* Rb2CP2 in C2/m: PBEsol (remark: doubtful) average electron effective mass 1.26 mₑ
* intermetallic Nb4Ru2Mo3 in P-3m1: r2SCAN V/N 16.2 Å3/atom
* RhPtAl2 in Fm-3m: HSE06 computed E_gap 0.00 eV
* intermetallic YAgZn in P-6m2, in the YAgAl lattice: PBEsol ρλ along the c-axis 10.80 10⁻¹⁶ Ω m²
* intermetallic BaMgAg2In in I-4m2: AM05 V/N 25.8 Å3/atom
* In3GaSbAs3 in Amm2: PBEsol B0 54 GPa
* Ag2GaBSe4 in I-4: r2SCAN average electron effective mass 0.13 mₑ
* MoNi2Al in P4/mmm: MACE-MPA-0 (machine-learned potential) lowest optical phonon frequency at Γ (imaginary shown as negative) 119.2 cm^-1
* strontium oxide SrO2 in Cmcm, +2.25% axial strain along [001] at fixed cross-section: r2SCAN strain energy Es 4.343 meV/atom, σ_uniaxial (tensile > 0) 3.414 GPa
* copper zinc gallium selenide CuZnGaSe3 in Cm: optB86b-vdW (remark: doubtful: the gap is so narrow that the bands may be crossed or inverted) computed E_gap 0.05 eV
* Sr2AsCl in R-3m: vdW-DF2 (remark: without LO-TO splitting) highest optical phonon frequency at Γ 160 cm^-1
* downeyite (SeO2), +1.5% [110]/[001] shear strain: r²SCAN+D3(BJ) lowest optical phonon frequency at Γ (imaginary shown as negative) 47.81 cm^-1